Simulation summary

trigonal RhCu3Al6 [No. 156], (11-20) surface plane, film thickness 6.2 Å
functional: r²SCAN+D3(BJ)
remark: doubtful: it includes the strain energy of another functional's geometry
surface energy per unit area: 1.7 J m-2

tetragonal CoAgAl2 [No. 119], Cu_Co, substituted fraction x = 1/9
functional: DFT (r2SCAN)
remark: doubtful: it includes the strain energy of another functional's geometry
ΔE_sub: -0.1 eV

tetragonal La2Pd4InSi3 [No. 115], Pt_Pd (site 3 of 3), substituted fraction x = 1/16
functional: DFT (r2SCAN)
lattice parameter a: 4.324 Å
c lattice constant: 10.36 Å
average distance from the impurity site to the 5 nearest atoms: 2.584 Å
relative variation of the volume per atom: -0.028 %

monoclinic Hf8Zr2C7N [No. 9], two widely spaced dopants
functional: DFT (r2SCAN)
density of states N(E) averaged over approximately E_F ± 0.4 eV: 0.287 states/eV per atom

Sc4TeSe5 [C2]
functional: B1WC
computed E_gap: 1.8 eV

Pb3SnSe4, (110)-oriented slab, approximately 12 Å thick, {100} in cubic notation, with cadmium replacing the outermost tin
functional: DFT-PBEsol
computed smallest valence-to-conduction band gap at the same k-point: 0.573 eV

monoclinic Hf3Ti2S5Se5 [No. 8]
functional: BEEF-vdW
remark: doubtful: it includes the strain energy of another functional's geometry
formation energy from the elements: -1.4 eV per atom

orthorhombic Rh4Cu2B3 [No. 38], V_Rh (q = 0) (site 2 of 4), vs. pure elements, 36 atoms/cell
functional: DFT (r2SCAN)
energy of formation: 2.6 eV